rhombohedral Hg3In2Se6 (R3, no. 146)
functional: hybrid DFT (HSE06)
calculated min. direct gap: 0.95 eV
calculated band gap with SOC: 0.81 eV

rhombohedral Sr4RhO6 (R-3c, no. 167)
functional: hybrid DFT (HSE06)
calculated min. direct gap: 1.47 eV